r²SCAN, for the best-conducting or the mean polarisation gives Zr5C4Cl2 in P-3m1 (remark: above a zero of ε1 at 1.43 eV that is too damped to count) an energy ħω_pl of the lowest plasma resonance (highest-conductivity or mean polarisation) of 20.69 eV.

G0W0 from r²SCAN gives K8Bi3Ta5O24 in #166 a Nv*K* (electrons, G_0W_0) of 0.9, a smallest principal electron effective mass (G₀W₀) of 0.66 m_e, a G₀W₀ conduction-band effective mass in the heavy-mass direction of 0.82 m_e, an assured Nv*K* for electrons from one-shot GW of 0.9 and an assured electron density-of-states effective mass (G0W0) of 0.65 m_e.